DFT results

r²SCAN predicts that TlBiCr2O8 (space group P-3) has a V/N of 17 Å3/atom. r2SCAN+rVV10 predicts that C₂₂H₂₂CoN₄O₆ (space group P1̄) has a V/N of 10 Å3/atom.